Calculations on fcc cobalt (-3% [001] uniaxial strain) with HISS yield a computed band gap of 0.00 eV. In experiments on unstrained Co (A1, Fm-3m), the band gap is 0 eV (metallic, no gap).